Compound, System, Method, Remark, ΔBE(Zn 2p) relative to the Zn mean in the defect-free film [eV]
low-density a-InGaZnO₄ model with ρ = 5.53 g·cm⁻³, "Zn atom (with a share of the trapped electrons; neighbours O at 1.94, 2.11 and 2.11 Å; nearest metal In at 2.57 Å; 3.01 Å from the defect) at interstitial H (charge -1; as a hydroxyl; nearest metals Ga at 2.4 Å, Zn at 2.5 Å, Ga at 2.7 Å, In at 2.9 Å and Zn at 3.0 Å)", HSE06 ΔSCF on r2SCAN geometries, "not checked against measurements; a learned potential made the glass; metals trap two of the electrons, and in HSE06 such forms are almost never as stable as charge +1; includes a lasting rearrangement of the glass; without the cell's charged background, about 0.2 eV higher per unit of positive charge", -0.28